Computed values

With r2SCAN+U, we obtain for CuCm2O4 (space group #139) a states at Fermi level with spin-orbit coupling of 0.27 per eV per atom.

Calculations on Y3Pd2AuIn3 (space group #189) with r2SCAN meta-GGA yield a states at Fermi level with spin-orbit coupling of 0.57 per eV per atom.

Calculations on La6AuIn3 (space group #58) with r2SCAN meta-GGA yield a states at Fermi level with spin-orbit coupling of 0.63 per eV per atom.

Calculations on La2ScPt3Si4 (space group #115) with r2SCAN meta-GGA yield a states at Fermi level with spin-orbit coupling of 0.40 per eV per atom and a cohesive energy with spin-orbit coupling of 5.71 eV/atom.

Calculations on HfTiAg2 (space group #99) with r2SCAN meta-GGA yield a states at Fermi level with spin-orbit coupling of 0.57 per eV per atom.

Calculations on Ca2Pt4Ge3Sb (space group #115) with r2SCAN meta-GGA yield a states at Fermi level with spin-orbit coupling of 0.39 per eV per atom.

Calculations on Y4SbTeSe2 (space group #10) with r2SCAN+rVV10 yield a states at Fermi level with spin-orbit coupling of 0.40 per eV per atom.

With r2SCAN meta-GGA, we obtain for HoHg (space group #221) a states at Fermi level with spin-orbit coupling of 0.66 per eV per atom.

Calculations on CaPdUSe3 (space group #11) with r2SCAN meta-GGA yield a states at Fermi level with spin-orbit coupling of 0.29 per eV per atom.

Calculations on LaNp4O12 (space group #12) with r2SCAN meta-GGA yield a states at Fermi level with spin-orbit coupling of 0.12 per eV per atom.

Calculations on Ca2RhIrZn (space group #44) with r2SCAN meta-GGA yield a states at Fermi level with spin-orbit coupling of 0.60 per eV per atom and a cohesive energy with spin-orbit coupling of 3.93 eV/atom.

With r2SCAN meta-GGA, we obtain for Hf3CuZn8 (space group #160) a states at Fermi level with spin-orbit coupling of 0.38 per eV per atom and a cohesive energy with spin-orbit coupling of 2.98 eV/atom.

With r2SCAN meta-GGA, we obtain for Ca4Zr3TaN8 (space group #166) a states at Fermi level with spin-orbit coupling of 0.13 per eV per atom and a cohesive energy with spin-orbit coupling of 6.13 eV/atom.

With r2SCAN meta-GGA, we obtain for La5RhAu2 (space group #55) a states at Fermi level with spin-orbit coupling of 0.97 per eV per atom.

Calculations on Hf3TiC2As2 (space group #156) with r2SCAN meta-GGA yield a states at Fermi level with spin-orbit coupling of 0.53 per eV per atom.

With r2SCAN meta-GGA, we obtain for Pd9SnBi2 (space group #123) a states at Fermi level with spin-orbit coupling of 0.51 per eV per atom.

Calculations on SrPt2Al4 (space group #62) with r2SCAN meta-GGA yield a states at Fermi level with spin-orbit coupling of 0.35 per eV per atom.

Calculations on Zr2Pd9Te (space group #123) with r2SCAN meta-GGA yield a states at Fermi level with spin-orbit coupling of 0.48 per eV per atom.

With r2SCAN meta-GGA, we obtain for Hf6Sn2B (space group #189) a states at Fermi level with spin-orbit coupling of 0.42 per eV per atom.

Calculations on Sc4Au2In5 (space group P2/m) with r2SCAN meta-GGA yield a states at Fermi level with spin-orbit coupling of 0.46 per eV per atom.

With r2SCAN meta-GGA, we obtain for Sc2Rh5SnSi2 (space group #127) a states at Fermi level with spin-orbit coupling of 0.40 per eV per atom.

Calculations on SrPtP2 (space group Cmcm) with r2SCAN meta-GGA yield a states at Fermi level with spin-orbit coupling of 0.21 per eV per atom.

With r2SCAN meta-GGA, we obtain for TaNi15Sb4 (space group P4/mmm) a states at Fermi level with spin-orbit coupling of 0.69 per eV per atom.

With r2SCAN+rVV10, we obtain for Ba2Bi3 (space group #52) a states at Fermi level with spin-orbit coupling of 0.32 per eV per atom.